{"formula": "rhombohedral BaTiO₃", "case": "[0001] axis strained uniaxially by +1.6%", "xc": "DFT (PBEsol)", "energy relative to the unstrained cell [meV/atom]": 2.123, "uniaxial stress, positive in tension [GPa]": 3.524}